Within HSE06@PBE, a sheet of InGaSe2 [R3m] (3 layers) is found to have a calculated smallest valence-to-conduction band gap at the same k-point of 1.409 eV.
SnSi4C3Ge2 [R3m, rhombohedral] was studied in SevenNet-0 (machine-learned potential), where its G_H equals 42.69 GPa, its E_VRH equals 114.2 GPa, its second-order elastic constant C11 equals 169.5 GPa, its second-order elastic constant C12 equals 78.87 GPa, its second-order elastic constant C13 equals 88.06 GPa and its second-order elastic constant C33 equals 210.6 GPa.